Simulation summary

crystal  case  method  remark  result
bare rutile-phase TiO₂(110) slab  etch step CF3I(g) → CF3 (on 1 O and 1 Ti) + I (on 1 Ti) (CF3I breaking its C-I bond), 1.15 nm² cell  r2SCAN+rVV10  sensitive to the slab's thickness  Bader charge of the reacting Ti at the TS 2.31 e; Bader charge of the reacting O at the TS -1.06 e; Bader charge of the reacting C at the TS 2.31 e; Bader charge of the reacting I at the TS -0.33 e
bare (100) face of TiN  reaction MeSH → SMe* + H* (by S-H scission, with the H going to the surface's N; MeSH = methanethiol), 1.16 nm² cell  r2SCAN+rVV10  -  net Bader charge of the reacting Ti atom at the TS 1.86 e; net Bader charge of the reacting N atom at the TS -1.74 e; net Bader charge of the reacting S atom at the TS -0.39 e; net Bader charge of the reacting H atom at the TS 0.27 e